Within r²SCAN on r²SCAN+rVV10 geometries, reacted NbCl5 (split into Cl4Nb (on Hf and O) and Cl (on Hf)) on bare monoclinic HfO2(-111) (coverage 0.76 per nm²) (remark: other products may be lower) is found to have a vacuum level (VL) shift due to the adsorbate, referenced to the adsorbate-free surface of 0.89 eV.